r²SCAN run on Mg8SiSn3, (111) slab, t ≈ 12 Å, outermost Mg atoms replaced with Zn finished: electron affinity χ = 4.38 eV
rVV10 run on (100)-oriented ZnCd2SeTe2 surface [I-4m2], 6.6 Å thick finished: electron affinity χ = 4.11 eV
MS1 run on (100)-oriented HgTlCl3 surface [Pnma], 9.1 Å thick finished: electron affinity χ = 3.74 eV
r²SCAN run on (11-20)-oriented SnAlBaH surface [P3m1], 11.4 Å thick finished: electron affinity χ = 3.31 eV
TASK run on (11-20)-oriented SrBaLi2Sb2 surface [P-3m1], 12.1 Å thick finished: electron affinity χ = 1.40 eV
r2SCAN+D3(BJ) run on CuAsO2 [P-1], 2D slab, 1 monolayer finished: electron affinity χ = 2.31 eV
r²SCAN run on K2CdO2 [Pbcn], (010) surface, 9.2 Å film finished: electron affinity χ = 1.86 eV
HSE06+D3(BJ) run on TiSnS3Se [Cm], sheet, 1 layer (remark: doubtful) finished: electron affinity χ = 6.19 eV
LDA run on CrGaSe3 [Cmc21], sheet, 2 layers finished: electron affinity χ = 5.13 eV
HSE run on InSb2S4F, point defect Mg_{Sb} (5-fold site) in a sheet, substitution level 1/8 (remark: doubtful) finished: electron affinity χ = 5.74 eV
LDA run on (001)-oriented ScSe2 surface [C2/m], 15.7 Å thick finished: electron affinity χ = 4.75 eV
rev-vdW-DF2 run on AsO2 (arsenic dioxide) [Pnma], 2D slab, N = 2 layers finished: electron affinity χ = 5.64 eV
r2SCAN+D3(BJ)-ATM run on (010)-oriented Tl2NaKO2 surface [Cm], 3.5 Å thick finished: electron affinity χ = 1.32 eV
PBEsol+D3 run on (110)-oriented AgCs5Br4 surface [I4/mmm], 10.8 Å thick finished: electron affinity χ = 1.24 eV
GGA-PBEsol run on (100)-oriented YSrSe2F surface [P4/nmm], 8.1 Å thick finished: electron affinity χ = 3.81 eV
r²SCAN run on (010)-oriented AlGa2PAs2 surface [Imm2], 5.9 Å thick finished: electron affinity χ = 5.00 eV
MS-B86bl run on SrZrO3 (strontium zirconium trioxide) [C2/c], (110) slab, 11.1 Å thick finished: electron affinity χ = 1.90 eV
GGA-PBEsol run on (100)-oriented ZnHgSe2 surface [Pna2_1], 10.7 Å thick finished: electron affinity χ = 4.63 eV
HSE12 run on (100)-oriented Al3PAs2 surface [I-4m2], 7.9 Å thick finished: electron affinity χ = 4.08 eV
HSEsol run on (100)-oriented AuCs2H5 surface [I4mm], 6.2 Å thick finished: electron affinity χ = 1.00 eV
v2-sregTM run on GaAl3N3As [P3m1], (11-20) surface, 4.9 Å film finished: electron affinity χ = 4.01 eV
HSE run on (100)-oriented Al4InN5 surface [I-4], 7.1 Å thick finished: electron affinity χ = 4.86 eV
GGA-PBEsol run on YMoN3 [Ama2], (100) surface, 5.6 Å film finished: electron affinity χ = 3.10 eV
r2SCAN+D3(BJ) run on PtLaI [P-3m1], 2D slab, 1 monolayer finished: electron affinity χ = 3.94 eV